formula; space group; theory; shear modulus [GPa]; elastic modulus (E) [GPa]
Ti4VSiB2; I4/mcm, tetragonal; r2SCAN; 100; 250
InSiPS; P63mc; r2SCAN+rVV10; 24; 59
YOs2Ge2; I4/mmm, tetragonal; PBEsol; 68; 179
ScMgSb; P4/nmm, tetragonal; r2SCAN; 33; 83
Mg4GeTe5; R-3m; r2SCAN+rVV10; 29; 74
Sr2RhCd; Fm-3m; r2SCAN; 14; 39
Cd2Si3Se8; P-4, tetragonal; r2SCAN; 16; 40
BiSb3SiTe3; C2/m; r2SCAN+rVV10; 13; 34
Fe2Al2As2O9; Pbam; r2SCAN+U; 62; 157
Ga2Al3B3O12; P21/c; r2SCAN; 131; 328
LaSi2; P6/mmm; PBEsol; 24; 65
Sn3W2O9; P21/c, monoclinic; r2SCAN; 10; 25
Rh2B; Pbcn, orthorhombic; r2SCAN; 46; 130
AgCu2PSe4; I-42m, tetragonal; r2SCAN; 20; 54
CaSc3O4; R-3m, rhombohedral; r2SCAN; 110; 271
CdIr3O8; Cmmm, orthorhombic; r2SCAN; 83; 222
Sc6HfZr6TaN16; R-3m, rhombohedral; r2SCAN; 157; 379
Na4CdP2; Pmn21; r2SCAN+rVV10; 17; 41
Lu2MgTiO6; P21/c, monoclinic; r2SCAN; 99; 251
GaCrVO4Cl; C2/m, monoclinic; r2SCAN+U; 50; 127
Na2AuSb; Cmcm; r2SCAN+rVV10; 16; 41
CoRu3Sb9Te3; R3, rhombohedral; r2SCAN; 64; 156
Nb6SnAs; F4132, cubic; LDA; 83; 219
CoAsTe; Pmn21; r2SCAN+rVV10; 85; 206
AgFeS2 (silver iron sulfide); I-42d, tetragonal; r2SCAN; 16; 45
Cs4HgGa12Sb6P4; R-3, rhombohedral; r2SCAN; 36; 87
La3SbO3; Pnma, orthorhombic; r2SCAN; 35; 93
TlCu3In6GeTe13; R3, rhombohedral; r2SCAN+rVV10; 13; 35
NbMoO4; P-421m, tetragonal; r2SCAN+U; 80; 214
Li2MgZnTi12N16; P4/mmm, tetragonal; r2SCAN; 203; 487
SrGa2 (strontium digallide); P6/mmm, hexagonal; r2SCAN; 37; 88
TaNb2Al; P42/mmc, tetragonal; r2SCAN; 49; 134